1. cubic Cd3 In4 Mg4 Zn1 [P-43m, cubic]: HSEsol calculated energy gap 0.00 eV
2. orthorhombic Cr1 Ir1 S1 [Cmcm, orthorhombic]: HSE06+D3(BJ) calculated energy gap 0.00 eV
3. half-Heusler HfPdSn [F-43m, cubic]: hybrid DFT (HSE06) calculated energy gap 0.60 eV
4. hexagonal K1 Na1 Rb1 Sb1 [P63mc, hexagonal]: DFT (LDA) calculated energy gap 0.48 eV